Computed values

At the r2SCAN+rVV10 with HSE06 band edges level, Na2S(110) on top of CdZnTe2(100) [zincblende (110)] shows a VBO (film − the substrate) of -1.95 eV and a CBO (film − the substrate) of 0.111 eV.
At the r2SCAN+rVV10 with HSE06 band edges level, ScN(100) on top of SiC2N4(110) shows a VBO (film − the substrate) of 1.88 eV and a CBO (film − the substrate) of -2.76 eV.
According to r2SCAN+rVV10 with HSE06 band edges, CaF2(110) on top of InGaN2(100) [wurtzite (11-20)] has a VBO (film − the substrate) of -4.56 eV and a CBO (film − the substrate) of 3.34 eV.
According to r2SCAN+rVV10 with HSE06 band edges, F-43m ZnS(100) on I41/a SrZnF4(001) has a VBO (film − the substrate) of 4.67 eV and a CBO (film − the substrate) of 0.421 eV.
At the r2SCAN+rVV10 with HSE06 band edges level, Pna21 MgSiN2(010) on Cmcm Ta3N5(110) shows a VBO (film − the substrate) of -0.622 eV and a CBO (film − the substrate) of 2.73 eV.
According to r2SCAN+rVV10 with HSE06 band edges, GdGaO3(110) on top of Zn2PN3(100) (remark: 4f levels left out) has a VBO (film − the substrate) of -2.47 eV and a CBO (film − the substrate) of -0.860 eV.
According to r2SCAN+rVV10 with HSE06 band edges, MgGeN2(010) on top of ZnGeN2(010) has a VBO (film − the substrate) of -0.458 eV and a CBO (film − the substrate) of 0.443 eV.
According to r2SCAN+rVV10 with HSE06 band edges, GaAs(110) on top of ZnGa2O4(110) has a VBO (film − the substrate) of 3.33 eV and a CBO (film − the substrate) of 0.218 eV.
According to r2SCAN+rVV10 with HSE06 band edges, cubic HfO2(111) on top of MnPS3(001) has a VBO (film − the substrate) of -0.805 eV and a CBO (film − the substrate) of 1.64 eV.
At the r2SCAN+rVV10 with HSE06 band edges level, MgF2(101) on top of SrSb2O6(11-20) shows a VBO (film − the substrate) of -0.985 eV and a CBO (film − the substrate) of 3.79 eV.
According to r2SCAN+rVV10 with HSE06 band edges, MgCl2(0001) on top of Sb2Te2Se(0001) has a VBO (film − the substrate) of -4.25 eV and a CBO (film − the substrate) of 2.54 eV.
At the r2SCAN+rVV10 with HSE06 band edges level, TeO3(0001) on top of rhombohedral Ga2O3(0001) shows a VBO (film − the substrate) of -0.570 eV and a CBO (film − the substrate) of -2.06 eV.